Computed values

HfSiO₄ (space group I4₁/amd), Al_Si, net magnetization 1 μB (q = 0), 0 μB (q = -1) | DD-r2SCAN (remark: the same atoms are lower as another defect; such values missed their lab check) | relaxation energy (charge 0, from the geometry of charge -1): 1.16 eV | Huang Rhys factor (charge 0, from the geometry of charge -1): 32 | effective phonon energy (charge 0, along the 0/-1 configuration coordinate): 30 meV | relaxation energy (charge -1, from the geometry of charge 0): 1.51 eV | Huang Rhys factor (charge -1, from the geometry of charge 0): 39 | effective phonon energy (charge -1, along the 0/-1 configuration coordinate): 34 meV
4H-SiC (space group P6₃mc), N_C–Hᵢ center, k configuration on the C sublattice, M(q = +2) = 0 μ_B, M(q = +1) = 1 μ_B | DD-r2SCAN (remark: a lower electronic state was found; it has rearranged away from the named sites; one charge is never the lowest (negative U); the pair isn't bound at some charges; such values missed their lab check) | relaxation energy (charge +2, from the geometry of charge +1): 2.74 eV
beta-Si3N4 (space group P63/m), Bi on Si's site, net spin 0 μB at charge -1 and 1 μB at charge -2 | DFT (r2SCAN) (remark: it has rearranged away from the named sites; such values missed their lab check) | relaxation energy (charge -1, from the geometry of charge -2): 1.00 eV | Huang Rhys factor (charge -1, from the geometry of charge -2): 28 | effective phonon energy (charge -1, along the -1/-2 configuration coordinate): 30 meV | relaxation energy (charge -2, from the geometry of charge -1): 0.97 eV | Huang Rhys factor (charge -2, from the geometry of charge -1): 31 | effective phonon energy (charge -2, along the -1/-2 configuration coordinate): 26 meV
monoclinic HfO2 (space group P21/c), Sr on Hf's site next to interstitial H, net spin 1 μB at charge 0 and 0 μB at charge -1 | hybrid DFT (HSE06) (remark: one charge is never the lowest (negative U); from an extrapolated curve; such values missed their lab check) | relaxation energy (charge 0, from the geometry of charge -1): 1.26 eV | Huang Rhys factor (charge 0, from the geometry of charge -1): 39
indium gallium zinc oxide InGaZnO₄ (space group P2/m), Rh_Ga, ordered cations, spin moment of 2 μB in the 0 charge state and 1 μB in the -1 charge state | DFT (r2SCAN) (remark: one charge would lose its carrier to a band; from an extrapolated curve; such values missed their lab check) | relaxation energy (charge -1, from the geometry of charge 0): 0.82 eV | Huang Rhys factor (charge -1, from the geometry of charge 0): 34
α-quartz SiO₂, Irᵢ, spin-polarized, total moment 0 μB at charge state -1 and 1 μB at charge state -2, not the lowest-energy structure but a metastable one at charge state -2 | DD-r2SCAN (remark: such values missed their lab check) | relaxation energy (charge -1, from the geometry of charge -2): 1.69 eV
wurtzite ZnO (space group P63mc), vacancy of O next to a vacancy of O, net spin 0 μB at charge +2 and 1 μB at charge +1 | HISS (remark: one charge is never the lowest (negative U); such values missed their lab check) | relaxation energy (charge +2, from the geometry of charge +1): 1.22 eV | Huang Rhys factor (charge +2, from the geometry of charge +1): 70 | effective phonon energy (charge +2, along the +2/+1 configuration coordinate): 15 meV | effective phonon energy (charge +1, along the +2/+1 configuration coordinate): 16 meV | emission width at 0 K (hole capture at charge +1): 0.41 eV
zinc blende SiGe, B_Si–V_Ge center, chemically ordered alloy, total spin moment of 1 μ_B in the 0 charge state and 0 μ_B in the -1 charge state | DFT (r2SCAN) (remark: the same atoms are lower as another defect; the spin is unsure; from an extrapolated curve; such values missed their lab check) | relaxation energy (charge 0, from the geometry of charge -1): 0.18 eV | Huang Rhys factor (charge 0, from the geometry of charge -1): 15
wurtzite GaN (space group P6₃mc), Rhᵢ, net magnetization 0 μB (q = +3), 1 μB (q = +2) | DD-r2SCAN (remark: such values missed their lab check) | relaxation energy (charge +3, from the geometry of charge +2): 0.82 eV | Huang Rhys factor (charge +3, from the geometry of charge +2): 20 | effective phonon energy (charge +3, along the +3/+2 configuration coordinate): 37 meV | relaxation energy (charge +2, from the geometry of charge +3): 0.84 eV | Huang Rhys factor (charge +2, from the geometry of charge +3): 21 | effective phonon energy (charge +2, along the +3/+2 configuration coordinate): 36 meV
monoclinic ZrO₂, Hg_Zr, net magnetization 1 μB (q = -1), 0 μB (q = -2) | HISS (remark: one charge is never the lowest (negative U); such values missed their lab check) | relaxation energy (charge -1, from the geometry of charge -2): 1.00 eV | Huang Rhys factor (charge -1, from the geometry of charge -2): 26 | effective phonon energy (charge -1, along the -1/-2 configuration coordinate): 32 meV | relaxation energy (charge -2, from the geometry of charge -1): 1.17 eV | Huang Rhys factor (charge -2, from the geometry of charge -1): 29 | effective phonon energy (charge -2, along the -1/-2 configuration coordinate): 35 meV
diamond cubic Si (space group Fd-3m), B on Si's site next to a vacancy of Si, net spin 1 μB at charge 0 and 2 μB at charge -1 | hybrid DFT (HSE06) (remark: the spin is unsure; such values missed their lab check) | relaxation energy (charge 0, from the geometry of charge -1): 0.20 eV | Huang Rhys factor (charge 0, from the geometry of charge -1): 15 | effective phonon energy (charge 0, along the 0/-1 configuration coordinate): 13 meV | relaxation energy (charge -1, from the geometry of charge 0): 0.26 eV | Huang Rhys factor (charge -1, from the geometry of charge 0): 17 | effective phonon energy (charge -1, along the 0/-1 configuration coordinate): 15 meV
alpha-Al₂O₃ (space group R3̄c), Cᵢ, spin-polarized, total moment 0 μB at charge state +4 and 1 μB at charge state +3, not the lowest-energy structure but a metastable one at charge state +3 | DFT (r2SCAN) (remark: the same atoms are lower as another defect; an unsure charge correction; from an extrapolated curve; such values missed their lab check) | relaxation energy (charge +3, from the geometry of charge +4): 6.06 eV